Calculated properties

Cd4ZnHgS6 [Cm] was studied in HSE06 hybrid DFT, where its median of the energy distribution of optical transitions equals 6.521 eV.
Within r2SCAN meta-GGA, CsKOs2F12 [R-3m] (remark: doubtful: two programs disagree under PBEsol) is found to have a median of the energy distribution of optical transitions of 9.463 eV.